Simulation summary

rev-vdW-DF2 gives the (100) facet of ordered Cd0.8Hg0.2Te (space group I-4m2) (6.9 Å thin film) (remark: doubtful: it includes the strain energy of another functional's geometry) an E_surf of 0.3 J m⁻².

r²SCAN predicts that the (101) surface of Ca4AlSn3 (space group I4/mcm) (5.3 Å film) has an E_surf of 0.8 J m⁻².

PET-OMAD-S (machine-learned potential) gives the (100) surface of B3N2P (space group I-4m2) (6.9 Å film) an E_surf of 1.4 J m⁻².

MACE-MPA-0 (machine-learned potential) gives the (110) facet of Pb5S6Sn (space group P2/m) (10.8 Å thin film) an E_surf of 0.3 J m⁻².

HSE06 gives the (110) surface of TaCo (space group Cmcm) (12.7 Å film) (remark: doubtful: it includes the strain energy of another functional's geometry) an E_surf of 2.8 J m⁻².

MACE-MPA-0 (machine-learned potential) predicts that the (110) surface of Li2O (space group Fm-3m) (8.1 Å film) has an E_surf of 0.9 J m⁻².

r²SCAN+SOC gives the (101) facet of Au5La4Y (space group P4/mmm) (14.4 Å thin film) (remark: doubtful: it includes the strain energy of another functional's geometry) an E_surf of 1.1 J m⁻².

PBEsol predicts that the (110) facet of AuFe2Pd8 (space group C2/m) (11.2 Å thin film) has an E_surf of 2.0 J m⁻².

MACE-MPA-0+D3(BJ) (machine-learned potential) predicts that the (100) facet of CuNaTe3Zr (space group Pnma) (22.1 Å thin film) has an E_surf of 0.4 J m⁻².

HISS predicts that the (11-20) surface of RbY2TlS4 (space group P-6m2) (10.0 Å film) (remark: doubtful: it includes the strain energy of another functional's geometry) has an E_surf of 0.7 J m⁻².

MS-PBEl predicts that the (101) facet of Fe3PdPt2 (space group P4/mmm) (10.4 Å thin film) (remark: doubtful: it includes the strain energy of another functional's geometry) has an E_surf of 2.1 J m⁻².

PBEsol+D3(BJ) gives the (0001) surface of Te (space group P3121) (9.9 Å film) (remark: doubtful: it includes the strain energy of another functional's geometry) an E_surf of 0.6 J m⁻².

HSE06 predicts that the (11-20) facet of CHfSZr (space group R3m) (8.4 Å thin film) (remark: doubtful: it includes the strain energy of another functional's geometry) has an E_surf of 2.5 J m⁻².

LDA predicts that the (100) surface of Ta2Si (space group Pnma) (13.4 Å film) (remark: doubtful: it includes the strain energy of another functional's geometry) has an E_surf of 3.5 J m⁻².

r²SCAN+D3(BJ)-ATM gives the (11-20) facet of AsIn4N3 (space group P3m1) (5.5 Å thin film) (remark: doubtful: it includes the strain energy of another functional's geometry) an E_surf of 1.0 J m⁻².

PET-OMAD-S (machine-learned potential) predicts that the (10-10) facet of Sn7Ti10 (space group P-31m) (14.1 Å thin film) has an E_surf of 1.6 J m⁻².

PBEsol predicts that the (110) facet of Al5Co4Fe (space group P4/mmm) (8.0 Å thin film) has an E_surf of 2.5 J m⁻².

BEEF-vdW predicts that the (110) facet of GeNi5 (space group Cmme) (8.1 Å thin film) (remark: doubtful: it includes the strain energy of another functional's geometry) has an E_surf of 1.6 J m⁻².

r²SCAN gives the (100) facet of CoNi2Pt (space group I4/mmm) (3.6 Å thin film) (remark: doubtful: it includes the strain energy of another functional's geometry) an E_surf of 2.2 J m⁻².

HSE06 gives the (001) facet of CuNi2 (space group I41/amd) (15.7 Å thin film) (remark: doubtful: it includes the strain energy of another functional's geometry) an E_surf of 0.1 J m⁻².

vdW-DF-cx gives the (010) surface of CaLaNiCu (space group Amm2) (3.9 Å film) (remark: doubtful: it includes the strain energy of another functional's geometry) an E_surf of 1.3 J m⁻².

PBEsol predicts that the (100) facet of KP2Rh2 (space group I4/mmm) (3.9 Å thin film) has an E_surf of 1.2 J m⁻².

HISS gives the (001) facet of CaGa2Ru (space group Pnma) (8.8 Å thin film) (remark: doubtful: it includes the strain energy of another functional's geometry) an E_surf of 1.3 J m⁻².

BEEF-vdW gives the (110) facet of AuCa2Pd (space group Fm-3m) (12.5 Å thin film) (remark: doubtful: it includes the strain energy of another functional's geometry) an E_surf of 0.7 J m⁻².

r²SCAN+SOC gives the (110) facet of Au4Sc5Zr (space group P4/mmm) (9.4 Å thin film) (remark: doubtful: it includes the strain energy of another functional's geometry) an E_surf of 1.2 J m⁻².

TM predicts that the (100) facet of TlSe-type In0.5Ga0.5Te (16.5 Å thin film) (remark: doubtful: it includes the strain energy of another functional's geometry) has an E_surf of 0.3 J m⁻².

r²SCAN gives the (010) facet of CO3Sr (space group P21/m) (5.1 Å thin film) an E_surf of 0.8 J m⁻².

PET-OMat-S (machine-learned potential) gives the (101) facet of ordered PbSe0.5Te0.5 (space group P4/nmm) (8.4 Å thin film) an E_surf of 0.2 J m⁻².

TM predicts that the (10-10) facet of Ru5W (space group P-62m) (8.2 Å thin film) (remark: doubtful: it includes the strain energy of another functional's geometry) has an E_surf of 3.9 J m⁻².

PBEsol gives the (010) facet of Se6Sn5 (space group C2/m) (12.3 Å thin film) an E_surf of 0.5 J m⁻².

r²SCAN+rVV10+SOC gives the (010) facet of CdPb2Se2Te (space group Immm) (12.1 Å thin film) (remark: doubtful: it includes the strain energy of another functional's geometry) an E_surf of 0.3 J m⁻².

MACE-MPA-0 (machine-learned potential) gives the (001) facet of CeSb (space group Fm-3m) (15.7 Å thin film) an E_surf of 0.6 J m⁻².